Simulation summary

With vdW-DF3-opt1, we obtain for a substitutional W impurity at the Mo site (WMo) in a sheet of Cu2MoSe4 (1 of 4 replaced) a calculated largest eigenvalue gap in the neighborhood of the Fermi level of 0.995 eV and a calculated highest occupied to lowest unoccupied eigenvalue gap of 0.995 eV.
Calculations on LaY3Hf3ZrO14 in R-3m with DFT (r2SCAN) yield an average volume per atom of 13.3 Å³/atom.